Simulation summary

Task: estimate the DFT-PBEsol result for hexagonal AlMo2N (P63/mmc).
Answer: volume per atom 12.5 Å^3/atom

Q: What does r2SCAN+rVV10 give for hexagonal GaV2Si (P63/mmc)?
A: The DOS within ~0.2 eV of EF is 0.838 states/eV per atom.